Computed values

Ta2Pt3Se8 (Pbam) by DFT (r2SCAN) → energy of formation -0.74 eV per atom
NaLuTe2 (Fd-3m) by DFT (r2SCAN) → energy of formation -1.49 eV per atom
SrRh (P63/mmc) by DFT (r2SCAN) → energy of formation -0.24 eV per atom
Ca2AcMg4Ge4 (Immm) by DFT (r2SCAN) → energy of formation -0.61 eV per atom
antifluorite lithium sulfide by DFT (r2SCAN) → energy of formation -1.51 eV per atom [observed: formation enthalpy = -446 kJ/mol (298 K)]
CaBiHgO3 (P-3m1) by r2SCAN+rVV10 → energy of formation -1.61 eV per atom
Mg2Pt3Ge (R-3m) by DFT (r2SCAN) → energy of formation -0.75 eV per atom
Li7Mg4Rh11Ga22 (C2/m) by BEEF-vdW → energy of formation -0.46 eV per atom
ScPtIn (P-62m) by DFT (r2SCAN) → energy of formation -1.03 eV per atom
Na2Zn(SeO4)2·2H2O (P-1) by DFT (r2SCAN) → energy of formation -1.23 eV per atom
BaUSi2O8 (Cmcm) by DFT (r2SCAN) → energy of formation -3.23 eV per atom
KW2P3 (P63/mmc) by DFT (PBE) → energy of formation -0.37 eV per atom
Tl2ICl (P4/mmm) by r2SCAN+rVV10 → energy of formation -0.95 eV per atom
Pb4PtZr3O12 (R3c) by DFT (r2SCAN) → energy of formation -2.24 eV per atom
LiLa3 (Pm-3m) by DFT (PBE) → energy of formation 0.14 eV per atom
Sc4Ru7Ge6 (Im-3m) by DFT (r2SCAN) → energy of formation -0.65 eV per atom